Crystal; Space group; Case; Functional; Result
monoclinic ordered Sn0.75Ge0.25; No. 12; -; DFT-PBEsol; "length of lattice vector a 11.38 angstrom; unit-cell parameter b 11.20 angstrom; lattice parameter c 3.114 angstrom; theoretical density 7.175 g/cm3; nearest-neighbor distance averaged over all atoms 2.805 angstrom; lattice parameter β (conventional cell) 90.08 degrees"
CaPbSn2O6; Amm2; at 8 GPa; DFT-PBE; "length of lattice vector a 4.107 angstrom; unit-cell parameter b 7.947 angstrom; lattice parameter c 7.926 angstrom; theoretical density 7.455 g/cm3; nearest-neighbor distance averaged over all atoms 2.138 angstrom; shortest Pb–X distance (X in the first shell) 2.533 angstrom"
orthorhombic ordered Hf0.25Ti0.75Si; No. 47; (010)-plane biaxial strain: +0.5%; DFT-PBEsol; "length of lattice vector a 3.679 angstrom; unit-cell parameter b 4.242 angstrom; lattice parameter c 7.646 angstrom; theoretical density 6.045 g/cm3; nearest-neighbor distance averaged over all atoms 2.634 angstrom; shortest Hf–X distance (X in the first shell) 2.702 angstrom"
cubic B4PN3; No. 215; -; DFT-PBEsol; "length of lattice vector a 3.875 angstrom; theoretical density 3.317 g/cm3; nearest-neighbor distance averaged over all atoms 1.660 angstrom"